Simulation summary

Crystal & Space group & Functional & Remark & Average electron effective mass [mₑ] \\
\hline
In4AlGaN6 & Pm, monoclinic & DFT-r2SCAN & - & 0.08 \\
CaMgCd2O4 & Cmmm, orthorhombic & DFT (LDA) & - & 0.19 \\
RbRhSe2 & R-3m, rhombohedral & DFT-r2SCAN & - & 0.32 \\
Ag2Hg2P2Se5S3 & P1, triclinic & DFT-r2SCAN & - & 0.22 \\
Ba4N2HCl & R-3m, rhombohedral & vdW-DF3-opt2 & - & 0.71 \\
Mg3ZnS3Te & R3m, rhombohedral & HISS & - & 0.30 \\
BeZnS2 & P3m1 & WC & - & 0.46 \\
SrLa2S2H4 & I4/mmm, tetragonal & PBEsol+D3(BJ)+SOC & doubtful & 0.99 \\
HfSn3S4Se4 & P3m1, trigonal & r²SCAN+D3(BJ) & - & 0.45 \\
MgCd3STe3 & R3m, rhombohedral & DFT-r2SCAN & - & 0.15 \\
Cs2SnBr3ClI2 & Fmm2, orthorhombic & DFT-PBEsol & - & 0.30 \\
Zn3In3AsP2Te3 & Cm, monoclinic & HISS & - & 0.10 \\